r2SCAN predicts that an O atom (bonded to 1 Ga and 3 Zn; 3.99 Å from the defect) at an O vacancy holding one H (charge -1; as H on metal; the missing O was bonded to 1 In, 1 Ga and 2 Zn; nearest metals Ga at 1.9 Å, Zn at 2.1 Å, In at 2.3 Å, Ga at 2.4 Å and Zn at 2.5 Å) in amorphous phase of InGaZnO4 (270 K/ps quench) (remark: such values missed their lab check; a learned potential made the glass; metals trap two of the electrons, and in HSE06 such forms are almost never as stable as charge +1) has a quadrupole coupling C_Q of ¹⁷O of 3.00 MHz and a field-gradient asymmetry η of 0.54.
HISS predicts that oxygen vacancy (V_O) in amorphous indium zinc oxide with In:Zn = 1:5 (model 2 (150 atoms/cell)) (remark: a learned potential made the glass; not checked against measurements) has a transition level below conduction band (+2/0, between each charge's most stable site) of -0.32 eV.
LAK gives ScAuAl (space group P-62c) (r2SCAN structure) a ballistic conductance per area (across the (0001) plane) of 0.361 ×10¹⁵ S/m², a ballistic conductance per area (across the (10-10) plane) of 0.197 ×10¹⁵ S/m², a ballistic conductance per area (across the (11-20) plane) of 0.190 ×10¹⁵ S/m² and a ballistic conductance per area (across the (10-11) plane) of 0.313 ×10¹⁵ S/m².
ωB97M-V//r²SCAN+rVV10 gives the reaction In(CH3)3* → In vacancy + In(CH3)3(g) at a top In atom (originally bonded to 6 F) on InF3(01-12) facet (A = 1.17 nm² per surface cell) (remark: not checked against measurements; a state may be metastable) a desorption energy of the etch product of 1.76 eV.
HSE06 gives the Cr-Al pair (Cr_i–Al_Si) in diamond cubic Si (space group No. 227) (charge 0, spin 5/2, about C3v symmetry, nucleus: Si with 4 Si at 2.32 to 2.41 Å and 1 Cr at 2.50 Å, 2.5 Å from the atom with the most spin, mean of 3 alike) (remark: the isotropic part lacks core polarization) an isotropic ²⁹Si hyperfine coupling a of 9.09 MHz and an axial ²⁹Si hyperfine coupling b (A∥ = a + 2b) of 0.59 MHz.
RPBE gives the Al adatom on Al/Y-terminated C15 Al2Y(110) (ideal cut, lowest-energy termination) (remark: not checked against measurements; uses lower magnetic states in which it wasn't relaxed; this ideal face wouldn't be stable in equilibrium) an effective formation energy (against the bulk, stoichiometric crystal at 300 °C) of -0.08 eV.
r²SCAN+rVV10 predicts that wz-GaN:Mg,Si with 8.33% Mg and 8.33% Si as percentages of all cation sites (single-domain (0001) epitaxial film, 0% biaxial strain, alloy modeled by one Ga40Mg4Si4N48 SQS) (remark: not checked against measurements) has a piezoelectric constant e33 of 0.81 C/m², a piezoelectric constant e31 of -0.45 C/m², a piezoelectric constant e15 of -0.31 C/m² and a piezoelectric constant e31,f of a clamped film of -0.66 C/m².
r²SCAN-D4//ωB97X-D3(BJ) gives the gas-phase dissociative ionization e⁻ + Zr(SH)3 → Zr(SH)2⁺ + SH + 2 e⁻ (remark: not checked against measurements) a thermochemical threshold energy at 0 K of 10.74 eV.